DFT results

| Formula | Symmetry | Functional | Result |
|---|---|---|---|
| Cu2S3 | Fdd2 | an optimally tuned hybrid (PBE-based, with a spin-orbit correction) | calculated excess of the least direct gap over the band gap, by the optimally tuned hybrid 0.51 eV |
| As3CsSi3 | Pbam, #55 | r²SCAN | bulk modulus 30 GPa |